DFT results

r2SCAN+SOC predicts that Sr2MgAu3Al4 (space group P-4m2) has a density of electronic states g(E) within roughly 0.4 eV on either side of the Fermi level of 0.466 states/eV per atom. HSE06 gives Ta(Nb) in a sheet of NbAsSe5 (1 in every 4 substituted) a density of electronic states g(E) within roughly 0.4 eV on either side of the Fermi level of 0.287 states/eV per atom. PBEsol predicts that Al(Si) in titanium gallium silicide (Ti6GaSi) (space group P-6m2) (1 in every 6 substituted) has a density of electronic states g(E) within roughly 0.4 eV on either side of the Fermi level of 0.971 states/eV per atom. r²SCAN gives neutral V(Sr) in intermetallic Ba8Sr2Ca (space group P-1) (33 atoms/cell) a density of electronic states g(E) within roughly 0.4 eV on either side of the Fermi level of 1.523 states/eV per atom. rVV10 predicts that Ta2W2S7Te (space group P1) (remark: doubtful: it relaxed to a cell whose proportions differ from the given one's by over 8%) has a density of electronic states g(E) within roughly 0.4 eV on either side of the Fermi level of 0.483 states/eV per atom. OFR2 predicts that Pt2Zn3Ge2 (space group P63/mmc) has a density of electronic states g(E) within roughly 0.4 eV on either side of the Fermi level of 0.284 states/eV per atom. r2SCAN+SOC gives Ag(Cu) in calcium copper nitride (Ca2CuN2) (space group I4/mmm) (1 in every 9 substituted) a density of electronic states g(E) within roughly 0.4 eV on either side of the Fermi level of 0.596 states/eV per atom. r²SCAN predicts that Ru substituting for Ta (6-fold site) in Ta4AlC3 (space group P63/mmc) (3.12% Ru) has a density of electronic states g(E) within roughly 0.4 eV on either side of the Fermi level of 0.304 states/eV per atom.